DFT results

BiFeLa3 (R3m), +2% (0001) biaxial strain, out-of-plane dimension fixed
functional: DFT (PBEsol)
lowest ω_opt(Γ) (< 0 if imaginary): -56.39 cm^-1